When CaAuN (P42/mmc, No. 131) is calculated with r²SCAN, the mass per unit volume is 7.93 g/cm3, the energy above the convex hull of competing phases is 204 meV per atom and the electronic DOS g(E_F) is 0.061 per eV per atom.
We ran r²SCAN+rVV10 on potassium tetrafluoroborate (KBF4) (P-3m1, No. 164) and found that its magnetic moment per atom is 0.00 μ_B/atom.
When Li3AgTe4F20 (I-4, No. 82) is calculated with r²SCAN+D4, the calculated smallest direct gap is 4.27 eV.
We ran r²SCAN+rVV10 on Ba3Cd2O3S2 (R3m, No. 160) and found that its magnetic moment per atom is 0.00 μ_B/atom.
We ran r²SCAN+rVV10 on Rb2TaCl6 (I4/mmm) and found that its magnetic moment per atom is 0.00 μ_B/atom.
We ran r²SCAN on NaFeOSe (Pna21, No. 33) and found that its mass per unit volume is 3.72 g/cm3, its energy above the convex hull of competing phases is -5 meV per atom and its E_coh is 4.08 eV/atom.
When SmMn4Al8 (I4/mmm, No. 139) is calculated with r²SCAN (remark: 4f moments left out), the maximum local magnetic moment is 2.81 Bohr magnetons, the magnetisation μ_0M is 0.00 T, the abs(P(E_F)) is 0.0 % and the energy of the lowest non-ferromagnetic order relative to the ferromagnetic state is -14 meV per magnetic atom.
We ran an optimally tuned hybrid (PBE-based) on BGGSe (BaGa2GeSe6) (P1, No. 1) and found that its tuned SR EXX fraction is 32.4 % and its spatial spread of the Wannier orbital on which the hybrid functional is tuned is 2.70 Å².
We ran r²SCAN+rVV10 on BiVI5Br (P1, No. 1) and found that its mass per unit volume is 5.33 g/cm3, its energy above the convex hull of competing phases is 31 meV per atom and its E_coh is 2.68 eV/atom.
When KBaPdAs (Pnma, No. 62) is calculated with HSE, the calculated smallest direct gap is 0.76 eV.
When calcite-type iron borate (R-3c, No. 167) (element: Fe) is calculated with PBEsol+U+V (U and V by linear response), the highest PBEsol+U+V on-site magnetic moment is 3.99 Bohr magnetons.
When Ce4NiSb4 (Immm, No. 71) is calculated with r²SCAN, the formation energy is -1.22 eV/atom.
When ZnMnS2 (Pna21, No. 33) is calculated with r²SCAN, the mass per unit volume is 3.73 g/cm3, the energy above the convex hull of competing phases is 11 meV per atom and the E_coh is 3.69 eV/atom.
When Y3CHSe2 (P63/mmc, No. 194) is calculated with r²SCAN, the magnetic moment per atom is 0.00 μ_B/atom.
When Ti2Ag3 (I4/mmm) (no spin) is calculated with r²SCAN, the cell volume per atom is 17.2 Å³/atom.
When Mn2NbO6 (P42/mnm) is calculated with r²SCAN, the formation energy is -2.36 eV/atom.